[PET-MAD-S 1.6 (machine-learned potential)] TiNb3 [P4/nmm, No. 129] (remark: without LO-TO splitting): highest zone-center phonon frequency = 229 cm⁻¹
[DFT-HSE06] Ru2CuAl [Fm-3m, No. 225]: formation energy = -0.1 eV per atom
[PET-OMAD-S (machine-learned potential)] Mg2LaAs2 [P-3m1] (remark: without LO-TO splitting): highest zone-center phonon frequency = 263 cm⁻¹
[rSCAN] MgPt6Cu [Fm-3m, No. 225]: volume = 15 Å³ per atom
[DFT-PBEsol] columbium [Fddd, No. 70]: density of states within about 0.2 eV of the Fermi level = 1.090 states/eV per atom, mean Fermi velocity = 5.765 10⁵ m/s
[BEEF-vdW] Nb2MoZn [P4/mmm, No. 123], uniaxial strain ε = -2.25% along [110]: lowest optical phonon at the zone centre (negative if imaginary) = 129.1 cm⁻¹
[r²SCAN+SOC] Fr2AsCl5 [I4mm, No. 107] (remark: doubtful): mean electron effective mass = 1.84 electron masses
[DFT-PBEsol] CsBC [P63/mmc, No. 194]: density of states within about 0.2 eV of the Fermi level = 0.102 states/eV per atom, shear modulus (Hill average) = 84.68 GPa, Young's modulus (Hill average) = 203.4 GPa, elastic constant C11 = 344.8 GPa, elastic constant C12 = 98.03 GPa, elastic constant C13 = -0.85 GPa
[BEEF-vdW] ReRh2 [Cmcm, No. 63]: volume = 14 Å³ per atom
[EAM (force field)] NiCu3Al2 [Cmmm, No. 65] (remark: doubtful: it relaxed to a cell whose proportions differ from the given one's by over 8%): lowest optical phonon at the zone centre (negative if imaginary) = 116.4 cm⁻¹
[DFT-r2SCAN] YPd2Al [P63/mmc, No. 194], under +2.25% shear between [11-20] and [1-100]: mean distance to the nearest neighbour = 2.674 Å, shortest distance from Al to its first shell of neighbours = 2.582 Å, longest distance from Al to its first shell of neighbours = 2.637 Å
[MACE-MPA-0 (machine-learned potential)] L12 MnNi3, under biaxial strain of -0.8% in the (001) plane: energy relative to the unstrained cell = 1.355 meV/atom, mean in-plane stress, positive in tension = -2.412 GPa
[r²SCAN+SOC] IrPd3In4 [P4/mmm]: density of states within about 0.2 eV of the Fermi level = 0.289 states/eV per atom
[MS1] CrNiO3 [R-3, No. 148]: largest spin moment on one atom = 1.782 μB
[PET-MAD-S 1.6 (machine-learned potential)] NbTiSb [P4/nmm, No. 129]: formation energy = -0.3 eV per atom
[DFT-r2SCAN] Ta2AlCo5 [C222], -1.2% uniaxial strain along [100]: longest distance from Al to its first shell of neighbours = 2.758 Å, mean transverse strain = 0.269 %
[DFT-r2SCAN] Ti4MoPd [P4/mmm, No. 123]: formation energy = -0.2 eV per atom
[PBEsol+D3(BJ)] NaLi2AgI4 [I-42m, No. 121]: mean electron effective mass = 0.32 electron masses
[DFT-r2SCAN] Cu2MnSnSSe3 [Cm, No. 8]: volume = 23 Å³ per atom
[SCAN] IrCd2 [Fm-3m], on the lattice of IrIn2: density of states within about 0.2 eV of the Fermi level = 0.462 states/eV per atom, mean Fermi velocity = 5.851 10⁵ m/s
[DFT-PBEsol] TaWRu4 [Cmmm, No. 65]: bulk modulus = 268 GPa
[DFT-r2SCAN] Ge5Si3 [R3m]: volume = 22 Å³ per atom
[BLYP] Co4HfNbSi4 [Cmmm, No. 65]: density of states within about 0.4 eV of the Fermi level = 0.643 states/eV per atom, energy of mixing from Co2HfSi2 and Co2NbSi2 in the I4/mmm structure = 1.099 meV/atom
[DFT-r2SCAN] SrCaNI [P-3m1, No. 164], under biaxial strain of -0.5% in the (0001) plane: lowest optical phonon at the zone centre (negative if imaginary) = 49.34 cm⁻¹, mean electronic relative permittivity = 5.117, long-wavelength refractive index (mean over directions) = 2.262, birefringence (extraordinary less ordinary index) = 0.009